[r2SCAN] Cs6 Ga1 Sb3 [P6_3/mmc]: Ga EFG Vzz = 13.37 10²¹ V/m², asymmetry parameter of the electric field gradient at the gallium site = 0.00, ⁶⁹Ga NQR frequency = 27.64 MHz, Ga-69 QCC = 55.28 MHz